Simulation summary

We ran DFT-r2SCAN on Zr₁₀GeBi₆ (space group P3̄1m) and found that its reflectivity at 450 nm is 45 %, its reflectivity at 550 nm is 48 %, its reflectivity at 633 nm is 51 % and its reflectivity at 650 nm is 52 %.

We ran DFT-r2SCAN on the Ba-Mg-In compound Ba₂Mg₆In₃ (space group P6̄2m) and found that its reflectivity at 450 nm is 59 %, its reflectivity at 550 nm is 51 %, its reflectivity at 633 nm is 54 % and its reflectivity at 650 nm is 54 %.

When Mg3Zr2In3 (space group Pmmm) is calculated with DFT-r2SCAN, the reflectivity at 450 nm is 48 %, the reflectivity at 550 nm is 52 %, the reflectivity at 633 nm is 54 % and the reflectivity at 650 nm is 53 %.

When Au5Sb (space group C2/m) is calculated with DFT-r2SCAN, the reflectivity at 450 nm is 62 %, the reflectivity at 550 nm is 69 %, the reflectivity at 633 nm is 71 % and the reflectivity at 650 nm is 71 %.

We ran DFT-r2SCAN on Ba2Ru3B5 (space group C2) and found that its reflectivity at 450 nm is 42 %, its reflectivity at 550 nm is 44 %, its reflectivity at 633 nm is 42 % and its reflectivity at 650 nm is 41 %.

We ran DFT-r2SCAN on the Ag-Au compound AgAu₂ (space group Immm) and found that its reflectivity at 450 nm is 40 %, its reflectivity at 550 nm is 82 %, its reflectivity at 633 nm is 92 % and its reflectivity at 650 nm is 92 %.

When ScHfFe4 (space group F-43m) is calculated with DFT-r2SCAN, the reflectivity at 450 nm is 56 %, the reflectivity at 550 nm is 59 %, the reflectivity at 633 nm is 62 % and the reflectivity at 650 nm is 61 %.

We ran r2SCAN+rVV10 on the copper indium selenide CuInSe₂ (space group P3m1) and found that its reflectivity at 450 nm is 31 %, its reflectivity at 550 nm is 33 %, its reflectivity at 633 nm is 31 % and its reflectivity at 650 nm is 30 %.

When the Ca-Zr-Ni compound CaZrNi₂ (space group P4/mmm) is calculated with DFT-r2SCAN, the reflectivity at 450 nm is 42 %, the reflectivity at 550 nm is 54 %, the reflectivity at 633 nm is 55 % and the reflectivity at 650 nm is 55 %.

We ran DFT-r2SCAN on the Ca-Ti-Pt-Zn compound CaTiPt₂Zn (space group I4̄m2) and found that its reflectivity at 450 nm is 48 %, its reflectivity at 550 nm is 44 %, its reflectivity at 633 nm is 46 % and its reflectivity at 650 nm is 46 %.

When the Y-Ni-Zn compound Y₆NiZn₅ (space group Cmmm) is calculated with DFT-r2SCAN, the reflectivity at 450 nm is 46 %, the reflectivity at 550 nm is 48 %, the reflectivity at 633 nm is 46 % and the reflectivity at 650 nm is 46 %.

When LaPdAuSn (space group P-3m1) is calculated with DFT-r2SCAN, the reflectivity at 450 nm is 43 %, the reflectivity at 550 nm is 42 %, the reflectivity at 633 nm is 39 % and the reflectivity at 650 nm is 38 %.

When Zr2Zn2Ga (space group Cmmm) is calculated with DFT-r2SCAN, the reflectivity at 450 nm is 49 %, the reflectivity at 550 nm is 48 %, the reflectivity at 633 nm is 51 % and the reflectivity at 650 nm is 51 %.

We ran DFT-r2SCAN on the La-Ag-Ga compound La₂Ag₂Ga (space group C2/m) and found that its reflectivity at 450 nm is 50 %, its reflectivity at 550 nm is 56 %, its reflectivity at 633 nm is 60 % and its reflectivity at 650 nm is 60 %.

We ran DFT-r2SCAN on the Sc-Rh-Bi compound Sc₃Rh₄Bi (space group R3̄m) and found that its reflectivity at 450 nm is 39 %, its reflectivity at 550 nm is 51 %, its reflectivity at 633 nm is 44 % and its reflectivity at 650 nm is 44 %.

When antiperovskite Sc₃TlC is calculated with DFT-r2SCAN, the reflectivity at 450 nm is 51 %, the reflectivity at 550 nm is 47 %, the reflectivity at 633 nm is 48 % and the reflectivity at 650 nm is 47 %.